DFT results

Calculations on La<sub>2</sub>AuGaSe<sub>5</sub> [No. 36] with r²SCAN+rVV10 yield a nearest-neighbour Ga–Se distance of 2.41 Å, a nearest-neighbour Au–Se distance of 2.48 Å and a nearest-neighbour La–Se distance of 3.01 Å.

With r2SCAN, we obtain for K<sub>2</sub>LiTiP<sub>2</sub> [No. 72] a nearest-neighbour Ti–P distance of 2.47 Å, a nearest-neighbour Li–P distance of 2.66 Å and a nearest-neighbour K–Li distance of 3.32 Å.

Calculations on Sr<sub>6</sub>N<sub>2</sub>Po<sub>3</sub> [No. 139] with r²SCAN+rVV10 yield a nearest-neighbour Sr–N distance of 2.35 Å and a nearest-neighbour Sr–Po distance of 3.45 Å.

With r2SCAN, we obtain for Dy<sub>4</sub>MgRh [No. 216] a nearest-neighbour Dy–Rh distance of 2.80 Å, a minimum Mg–Mg interatomic distance of 3.06 Å and a nearest-neighbour Dy–Mg distance of 3.31 Å.

With r2SCAN, we obtain for TaIrGa [No. 189] a nearest-neighbour Ir–Ga distance of 2.62 Å and a nearest-neighbour Ta–Ir distance of 2.72 Å.

With r2SCAN, we obtain for SrAgGe [No. 187] a nearest-neighbour Ag–Ge distance of 2.68 Å and a nearest-neighbour Sr–Ge distance of 3.34 Å.

Calculations on SrPdAg<sub>3</sub> [No. 11] with r2SCAN yield a nearest-neighbour Pd–Ag distance of 2.73 Å, a minimum Ag–Ag interatomic distance of 2.74 Å and a nearest-neighbour Sr–Pd distance of 2.96 Å.

Calculations on PdZn15 [P-6m2] with r2SCAN yield a minimum Zn–Zn interatomic distance of 2.64 Å and a nearest-neighbour Pd–Zn distance of 2.66 Å.